PBEsol ΔSCF on r²SCAN+rVV10 geometries run on Ru(0001)-(2×2) with 0.25 ML of O in hcp sites, surface Ru atom (bonded to 9 Ru, and to N of the adsorbate; 1.2 Å below the adsorbate-free surface's top heavy atom) beside intact adsorbed NH3, coverage = 0.99/nm2 finished: Fermi-referenced Ru 3d5/2 XPS binding energy calibrated to a single measured peak = 279.77 eV, Ru 3d5/2 chemical shift referenced to the substrate's own Ru 3d5/2 line = -0.22 eV